La2AgCu3As4 in P-4m2, neutral O interstitial, 30-atom cell by HSE → average DOS within approximately ±0.4 eV of the Fermi level 0.140 states/eV per atom
Mo1 Ti5 in No. 2, neutral Vac_Ti center (13-fold site), simulation box of 36 atoms by rev-vdW-DF2 → average DOS within approximately ±0.4 eV of the Fermi level 1.331 states/eV per atom
Al5 Nb1 Ti4 in No. 8, Cd_Al center (next to 6 Al, 2 Nb and 4 Ti), 1 out of 15 by GGA-PBEsol → average DOS within approximately ±0.4 eV of the Fermi level 0.775 states/eV per atom
Ag1 Sc1 Zn2 in No. 225, Hf_Sc center, 1 out of 8 by optB88-vdW → average DOS within approximately ±0.4 eV of the Fermi level 0.383 states/eV per atom
Hf1 Ir9 Sc2 in No. 123, neutral Hf_Ir center (site 2 of 4), simulation box of 24 atoms by HSE → average DOS within approximately ±0.4 eV of the Fermi level 0.591 states/eV per atom
Fe1 Ge1 Nb1 in No. 62 by HSE03 → average DOS within approximately ±0.4 eV of the Fermi level 0.491 states/eV per atom
Ir1 Ta1 in No. 51, Pt_Ir center (site 2 of 2), 1 out of 12 by GGA-PBEsol → average DOS within approximately ±0.4 eV of the Fermi level 0.736 states/eV per atom
Ag1 Au1 In6 Ni4 in No. 10 by HISS → average DOS within approximately ±0.4 eV of the Fermi level 0.329 states/eV per atom
Ir1 Pd3 Sc4 in No. 123 by HSE12s → average DOS within approximately ±0.4 eV of the Fermi level 0.460 states/eV per atom
Ga4 Pd1 Rh2 Y1 in No. 166, neutral Vac_Pd center, simulation box of 32 atoms by r²SCAN → average DOS within approximately ±0.4 eV of the Fermi level 0.442 states/eV per atom
CuSO4 (copper sulphate) in No. 112, Cl_O center, 1 out of 16 by vdW-DF → average DOS within approximately ±0.4 eV of the Fermi level 0.379 states/eV per atom, spin polarisation of the electronic states near the Fermi level -25.41 %, total magnetic moment per cell 1.005 Bohr magnetons, max. atomic spin moment m_s 0.442 Bohr magnetons
YB4 (yttrium tetraboride) in No. 127, Br_B center (site 2 of 3), doped with 6.25% bromine by WC → average DOS within approximately ±0.4 eV of the Fermi level 0.222 states/eV per atom
VSi2 in I4/mmm, Sn substituting for Si, 1 in 18 by GGA-PBEsol → average DOS within approximately ±0.4 eV of the Fermi level 0.440 states/eV per atom
Al2 Mo4 Nb1 Pt1 in No. 6 by r²SCAN → average DOS within approximately ±0.4 eV of the Fermi level 0.610 states/eV per atom
Au8 Ca3 Sn3 in No. 2 by optPBE-vdW → average DOS within approximately ±0.4 eV of the Fermi level 0.379 states/eV per atom
Cu2 Rh1 Zn5 in No. 12, neutral Vac_Rh center, simulation box of 32 atoms by HSE → average DOS within approximately ±0.4 eV of the Fermi level 0.227 states/eV per atom